DFT results

r²SCAN run on Sc5Ni in C2/m, no. 12 finished: shortest Sc–neighbor distance in the first coordination shell = 2.647 angstrom, largest Sc–ligand distance in the first coordination shell = 3.832 angstrom
HSE06+D3 run on Sc2BiSbSe6 in Cm, no. 8 finished: shortest Sc–neighbor distance in the first coordination shell = 2.628 angstrom, largest Sc–ligand distance in the first coordination shell = 2.843 angstrom
HSE06+D3 run on Sc6S2Se2Te5 in C2/m, no. 12 finished: shortest Sc–neighbor distance in the first coordination shell = 2.452 angstrom